DFT results

Crystal, Case, Method, Remark, Result
rutile TiO2, "point defect Co_{Ti}, charge -2, spin 3/2, about D2h symmetry", HSE06, -, net spin on all the Co atoms 2.72 electrons; net spin on all the O atoms 0.20 electrons; net spin on all the Ti atoms 0.08 electrons
amorphous In-Ga-O with In:Ga = 3:1, "O atom (bonded to 3 In and 1 Ga; 3.64 Å from the defect) at interstitial H (charge -1; as H on metal; nearest metals In at 2.0 Å, In at 2.1 Å, In at 2.1 Å, In at 2.4 Å and In at 4.0 Å)", HSE06 on r2SCAN geometries, such values missed their lab check; a learned potential made the glass; usually not the lowest form at this charge, quadrupole coupling C_Q of ¹⁷O -2.12 MHz
amorphous 3:2:1 indium-gallium-zinc oxide, "Ga atom (bonded to 6 O; 3.74 Å from the defect) at an O vacancy holding one H (charge -1; as H on metal; the missing O was bonded to 2 In, 1 Ga and 1 Zn; nearest metals Ga at 1.9 Å, Zn at 2.1 Å, In at 2.2 Å, In at 2.4 Å and In at 3.6 Å)", r²SCAN, "not checked against measurements; a learned potential made the glass; it may ionize in a larger cell; metals trap two of the electrons, and in HSE06 such forms are almost never as stable as charge +1; without the cell's charged background, about 0.2 eV higher per unit of positive charge; with the core hole its sign may differ", initial-state Ga 1s binding-energy shift (relative to its element's mean in the defect-free film) -0.26 eV; initial-state Ga 1s binding-energy shift (relative to the same atom without the defect) -0.13 eV
hydroxyl-covered monoclinic ZrO2(-111) with a bridging OH density of 4.5 × 10¹⁴ cm⁻², "surface O atom (bonded to 2 Zr, and to Si of the adsorbate; 0.1 Å below the adsorbate-free surface's top heavy atom) beside the adsorbed product of the step O-H* + SiH(NMe2)3 → O-SiH(NMe2)2* + HNMe2, surface concentration Γ = 0.75 nm⁻²", r2SCAN on r2SCAN+rVV10 geometries, the product may have lower forms, "Bader charge of O (ground state) -1.54 e; Bader charge of O (with the core hole, counting its charge) -0.90 e"